| formula | case | functional | remark | result |
|---|---|---|---|---|
| anatase TiO2 co-doped with 4 Mg and 8 Sb on Ti sites per 12 formula units | lowest in energy of the configurations sampled, Cm structure relaxed to zero stress, undistorted anatase axes a ≤ b | PBEsol on r²SCAN+rVV10 geometries | not checked against measurements | mean Born effective charge of Sb along a 4.90 e; mean Born effective charge of Sb along b 4.55 e; mean Born effective charge of Sb along c 4.55 e; mean Born effective charge of Mg along a 2.11 e; mean Born effective charge of Mg along b 2.37 e; mean Born effective charge of Mg along c 2.18 e |
| Al adatom on single-layer 1T-HfS2 | - | r²SCAN+rVV10 | may depend on the cell and k-mesh | distance to the nearest S atom (at its lowest site) 2.60 Å; height above the clean surface's outermost atom (at its lowest site) 1.61 Å; Bader charge (at its lowest site) 1.03 e; magnitude of its Hirshfeld spin moment (at its lowest site) 0.00 μB |
| diamond cubic silicon | In_Si-Cr_i complex, charge 0, spin 5/2, about C3v symmetry, nucleus: Si with 3 Si at 2.33 to 2.37 Å, 1 In at 2.60 Å and 1 Cr at 2.81 Å, 2.81 Å from the atom with the most spin, mean of 3 alike | PBEsol on HSE06 geometries | - | net spin on the atom (in its Voronoi cell) 0.069 electrons |
| Co(tmeda)Cl2 adsorbed on Si-terminated CoSi2(111) precovered with 5.4 CH3 per nm² | 1.49 nm² cell, tmeda: tetramethylethylenediamine | rev-vdW-DF2 | this method missed its lab check on clean surfaces; the surface itself rearranges; an adsorbed state may be short-lived; the clean surface was searched harder than the layer | change in adsorption energy from the clean surface (positive if weaker) 0.25 eV |
| cleavage of CH4* into CH3* and H* on CoAl(110) with Al/Co termination and 7.7 preadsorbed CH3 per nm² | in-plane cell area 0.91 nm² | harmonic transition-state theory on RPBE//rev-vdW-DF2 | the program warned about an electronic state; the barrier may be too high, as the path starts above the reactants' lowest state | log10 of the backward rate constant in s⁻¹ (300 °C, per site at unit coverages) 7.8 |
| pristine (0001) facet of h-La2O3 | reaction La* + 3 HCl(g) + pyridine(g) → La vacancy holding 3 H + LaCl3(py)(g) (py = pyridine) at a top La atom (originally bonded to 6 O), surface area of 1.20 nm² per cell | HSE06-D3(BJ)//r²SCAN+rVV10 | not checked against measurements | overall reaction energy per atom removed -2.38 eV |
| a-InGaO (In:Ga = 1:5) | O atom (bonded to 3 Ga; 3.32 Å from the defect) at interstitial H (charge -1; as H on metal; nearest metals Ga at 1.6 Å, In at 2.3 Å, Ga at 3.0 Å, In at 3.1 Å and Ga at 3.2 Å) | LAK on r²SCAN geometries | such values missed their lab check; a learned potential made the glass; usually not the lowest form at this charge | quadrupole coupling C_Q of ¹⁷O 4.33 MHz |
| a-InZnO (In:Zn = 5:1) | In atom (neighbours O at 2.16, 2.16, 2.17, 2.20 and 2.22 Å; H at 1.85 Å; nearest metal Zn at 3.08 Å; 1.85 Å from the defect) at interstitial H (charge -1; as H on metal; nearest metals In at 1.9 Å, In at 1.9 Å, In at 3.1 Å, In at 3.3 Å and Zn at 3.4 Å) | LAK ΔSCF on r²SCAN geometries | not checked against measurements; a learned potential made the glass; usually not the lowest form at this charge; without the cell's charged background, about 0.2 eV higher per unit of positive charge | core-level In 3d binding-energy shift (relative to its element's mean in the defect-free film) -0.37 eV |